Calculated properties

Crystal  Space group  Theory  Remark  ΔE_mix vs. I4 K4GaI5 and I4 Cs4GaI5 [meV atom⁻¹]
triclinic CsK3GaI5  P1  SG4  doubtful: it includes the strain energy of another functional's geometry  9.534